Computed values

compound	space group	functional	remark	result
Co2AlSi	Fm-3m	TPSS	doubtful: it includes the strain energy of another functional's geometry	formation energy -0.63 eV per atom
ordered W0.5Mo0.5Ru3	P-6m2	r2SCAN	-	volume 14.0 Å³ per atom